{"formula": "SiO2", "sg": "C2/m", "case": "(100) surface", "expt.": "SiO2 (phase not stated): mean surface energy 0.287 J/m² (surface free energy in vacuo)", "xc": "DFT (r2SCAN)", "surface energy γ [J/m^2]": 0.19}
{"formula": "BaRu2Si2", "sg": "Fddd", "xc": "DFT (r2SCAN)", "modulus of elasticity in shear [GPa]": 49, "modulus of elasticity [GPa]": 129}
{"formula": "Cu₂ZnO₂", "sg": "I4/mmm", "xc": "DD-r2SCANH with spin-orbit coupling", "DD-r2SCANH minimum direct gap minus fundamental gap [eV]": 0.00}
{"formula": "DyGaAl", "sg": "P63/mmc", "case": "(0001) surface", "xc": "DFT (r2SCAN)", "surface energy γ [J/m^2]": 1.31}